{"compound": "amorphous oxide with a metal composition of In:Ga:Zn = 2:1:2", "system": "O atom (bonded to 2 In and 1 Zn; 3.11 Å from the defect) at an O vacancy (charge 0; the missing O was bonded to 1 In, 1 Ga and 1 Zn; nearest metals Zn at 1.7 Å, In at 1.8 Å, Ga at 2.4 Å, Zn at 2.9 Å and In at 3.2 Å)", "method": "r²SCAN", "remark": "such values missed their lab check; a learned potential made the glass", "C_Q(¹⁷O) [MHz]": 3.79, "ηQ": 0.85}
{"compound": "product complex of the vapor-phase ligand redistribution MoCl5 + Zn(C2H5)2 → Mo(C2H5)Cl4 + Zn(C2H5)Cl", "system": "total electron spin 1/2", "method": "ωB97M-V//ωB97X-D3(BJ)", "remark": "not checked against measurements", "enthalpy relative to the separated reactants at 298 K [kJ/mol]": -190.5}